r2SCAN+rVV10 run on Zr2Al2O7 in the amorphous state, reaction Zr-O + H2 → Zr-H + H-O of one molecule with one Zr-O bond, at one 2.17 Å bond picked as typical, with the attacked Zr bonded to 7 O, and the leaving O to 1 Al and 2 Zr at angles of 97° and 107° to the bond, with the molecule beside it, before it reacts (remark: a learned potential made the glass) finished: Bader charge of the attacked Zr = 2.66 e, Bader charge of the leaving O = -1.42 e, Bader charge of the molecule's attacking H = 0.01 e, Bader charge of the transferred H = -0.05 e